Crystal, Space group, System, Method, Remark, Result, experiment
Ti2Nb2VN5, I4mm, "+2% biaxial strain in the (100) plane, other dimensions held", SCAN, -, D(E) averaged from about 0.2 eV below to about 0.2 eV above E_F 0.515 states/eV per atom, -
Hf2TiCN2, No. 44, -, PBEsol, -, D(E) averaged from about 0.2 eV below to about 0.2 eV above E_F 0.314 states/eV per atom, -
gray antimony (Sb), -, -, LDA, doubtful, D(E) averaged from about 0.2 eV below to about 0.2 eV above E_F 0.063 states/eV per atom, -
MnCo, No. 187, -, AM05, -, D(E) averaged from about 0.2 eV below to about 0.2 eV above E_F 1.301 states/eV per atom; avg. Fermi velocity v_F 3.145 10⁵ m/s, -
PdAuSn2, No. 164, "+2% strain along [0001], no Poisson relaxation", PBEsol, -, D(E) averaged from about 0.2 eV below to about 0.2 eV above E_F 0.338 states/eV per atom; avg. Fermi velocity v_F 9.811 10⁵ m/s; E_strain 3.910 meV/atom; longitudinal stress in uniaxial tension (+) or compression (−) 3.109 GPa, -
B2 CoFe, Pm-3m, at 7.5 GPa, PBE, -, D(E) averaged from about 0.2 eV below to about 0.2 eV above E_F 0.708 states/eV per atom; spin polarisation in the vicinity of the Fermi level -60.31 %; highest spin moment of any atom 2.760 μB, "CoFe (Pm-3m) at ambient pressure: ordered moment = 2.9 μB (for Fe, ordered alloy, neutron diffraction and magnetometer)"
HfVSe2Te2, -, atomically thin sheet, PBE, -, D(E) averaged from about 0.2 eV below to about 0.2 eV above E_F 0.519 states/eV per atom; spin polarisation in the vicinity of the Fermi level 70.64 %; highest spin moment of any atom 1.397 μB, -
titanium monosulphide, No. 187, "ε_[0001] = -1%, uniaxial", GFN1-xTB (tight binding), -, D(E) averaged from about 0.2 eV below to about 0.2 eV above E_F 2.062 states/eV per atom; avg. Fermi velocity v_F 0.607 10⁵ m/s; E_strain 0.973 meV/atom; longitudinal stress in uniaxial tension (+) or compression (−) -1.298 GPa, -
GeHfCSn, No. 156, -, WC, -, D(E) averaged from about 0.2 eV below to about 0.2 eV above E_F 0.558 states/eV per atom, -
ordered Mg0.5Zn0.5Au3, No. 123, -, r2SCAN, -, D(E) averaged from about 0.2 eV below to about 0.2 eV above E_F 0.299 states/eV per atom, -
Sr2TiBiSe6, P4/mmm, -, WC, -, D(E) averaged from about 0.2 eV below to about 0.2 eV above E_F 0.475 states/eV per atom, -
ZnAl, No. 166, "biaxial ε_∥ = +3%, (0001) plane", LAK, -, D(E) averaged from about 0.2 eV below to about 0.2 eV above E_F 0.285 states/eV per atom; avg. Fermi velocity v_F 15.27 10⁵ m/s; E_strain 9.491 meV/atom; mean in-plane stress (negative in compression) 3.429 GPa, -
Ni2AlAs, Pmc21, +3% biaxial strain in the (100) plane, PBE, -, D(E) averaged from about 0.2 eV below to about 0.2 eV above E_F 0.378 states/eV per atom, -
TiMoN2, P-6m2, -, TPSS, -, D(E) averaged from about 0.2 eV below to about 0.2 eV above E_F 0.443 states/eV per atom; avg. Fermi velocity v_F 4.220 10⁵ m/s, -
Sn2CdSeTe2, No. 156, lattice fixed to that of Sn2GeSeTe2, PBE, doubtful, D(E) averaged from about 0.2 eV below to about 0.2 eV above E_F 0.077 states/eV per atom, -
PdNiGeSi, Pmm2, -, optB86b-vdW, -, D(E) averaged from about 0.2 eV below to about 0.2 eV above E_F 0.306 states/eV per atom; avg. Fermi velocity v_F 6.206 10⁵ m/s, -